With SevenNet-0 (machine-learned potential), we obtain for Ge3PdRu3Si in Pm, monoclinic (remark: without LO-TO splitting) a highest zone-center phonon of 301 cm-1.
Calculations on PbSb2O6-type O6Sb2Sr in P-31m, trigonal (-1.5% biaxial strain in the (0001) plane) with GGA-PBE (remark: without LO-TO splitting) yield a highest zone-center phonon of 641 cm-1.
Calculations on Sn2Zn3O5 in Imm2 with SevenNet-l3i5 (machine-learned potential) (remark: without LO-TO splitting) yield a highest zone-center phonon of 537 cm-1.
With DFT-LDA, we obtain for RuW in P4/mmm, tetragonal (remark: without LO-TO splitting) a highest zone-center phonon of 216 cm-1.
With MACE-MPA-0 (machine-learned potential), we obtain for InLiS in C2/m, monoclinic (remark: without LO-TO splitting) a highest zone-center phonon of 573 cm-1.
Calculations on AgBa2Sb in Fm-3m, cubic (+1% biaxial strain in the (110) plane, other dimensions held) with MACE-MPA-0 (machine-learned potential) (remark: without LO-TO splitting) yield a highest zone-center phonon of 88 cm-1.
With r²SCAN, we obtain for NiAs-type BiNi (-1% uniaxial strain along [0001]) (remark: without LO-TO splitting) a highest zone-center phonon of 218 cm-1.
Calculations on NaO6ScTi2 in P4/mmm, tetragonal with GGA-PBEsol (remark: without LO-TO splitting) yield a highest zone-center phonon of 838 cm-1.